Calculated properties

PET-OMat-S (machine-learned potential) predicts that a neutral C-on-Si antisite (C_Si) in ordered Ge₀.₅Si₀.₅C (#160) (28-atom cell, from the pure elements) has an E_f of 3.73 eV.
LDA gives a neutral S vacancy defect (Vac_S) in a sheet of ordered InSe₀.₅S₀.₅ (36-atom cell, from the pure elements) an E_f of 2.62 eV.